DFT results

Task: estimate the r2SCAN+rVV10 result for the etch step (*Si)2SiCl2 + H(g) → (*Si)SiHCl2 + *Si• (H• breaking the Si-Si back bond; once the site has reacted with 1 Cl2) on Si(111), with one Cl on each top Si atom (1.15 nm² cell) (remark: an adsorbed atom starts beneath the surface; includes the strain of a crowded layer; other bonds change too).
Answer: change in zero-point energy from the separated reactants to the product 0.21 eV

Q: What does r2SCAN+rVV10 give for the reaction SiH3* + H* → SiH2* + H2(g) (elimination from an adsorbed fragment; the group's H leaves with the other site's H) at the two atoms of one dimer (Ge-SiH3 and Ge-H) on 2×1-reconstructed Si(001), otherwise H-terminated (periodic surface cell, 2.36 nm²) (remark: the path's product lies well above the lowest)?
A: The difference in zero-point energy between the separated products and the reactant state (products minus reactant) is -0.18 eV.